formula & space group & theory & remark & result & observed \\
\hline
FeB-type zirconium monogermanide (211) & - & r2SCAN & - & γ_surf 1.49 J/m2 & - \\
AsOSmZn & P4/nmm & HSE06 & without spin-orbit coupling & electron Fermi-surface complexity factor calculated with the HSE06 hybrid functional 4.4; HSE06 electron effective mass along the lightest direction 0.21 mₑ; HSE06 electron effective mass along the heaviest direction 1.28 mₑ; HSE06 minimum direct CB1–CB2 splitting near the CBM 0.00 eV; assured Nv*K* for electrons (HSE06) 4.4; assured electron DOS mass mde calculated with the HSE06 hybrid functional 0.77 mₑ & - \\
CdCsTe3Tm & Cmcm & HSE06 & 4f levels left out & calculated Eg (direct) 2.27 eV & band gap 2.01 eV (orthorhombic) \\
Ag2CdSnTe4 & I-42m & HSE06 & - & calculated energy band gap 0.61 eV & - \\
CdGaSSb & R3m & r2SCAN+rVV10 & - & maximum directional lattice thermal conductivity at 300 K from the Boltzmann transport equation with r2SCAN 12.74 W m-1 K-1 & - \\
MgZn4Se5 & I-4 & HSE06 & - & calculated Eg (direct) 2.65 eV; calculated E_gap with SO coupling 2.51 eV & - \\
Br6InSb & C2 & r2SCAN+rVV10 & - & density ρ 4.60 g cm⁻³; formation energy with respect to competing phases 15 meV atom⁻¹; cohesive energy Ec 2.61 eV/atom & - \\
CuGd2LaO6 & P-1 & r2SCAN+U & - & shear modulus G 45 GPa; Young's modulus of elasticity 120 GPa & - \\
Be2Se3Zn & Cc & TASK & - & calculated energy difference ΔEg between the smallest direct and fundamental band gaps in TASK 0.28 eV & - \\
Li3TbP2 & P-3m1 & r2SCAN & - & formation energy -1.16 eV/atom & - \\
CZTS (001) & I-42m & r2SCAN & - & valence band maximum below the vacuum level 4.99 eV & Cu2ZnSnS4 (I-4): ionisation energy 5.28 eV (single crystal, XPS) \\
Ge2I6Pb & R-3m & HSE06+D3 & - & volume 35.8 Å³/atom & - \\